Crystal & Symmetry & Case & Theory & net spin magnetic moment per cell [μ_B] & Maximum atom-resolved spin moment [μ_B] \\
\hline
NiO & R-3m & Cu substituting for Ni, 1 in 14 & PW91 & 1 & 1.324 \\